DFT results

Formula, Space group, Case, Functional, Electron work function [eV]
ordered Zr₀.₂₅Ti₀.₇₅N, I4/mmm, "(100) surface plane, thickness t = 8.6 Å", EV93, 1.90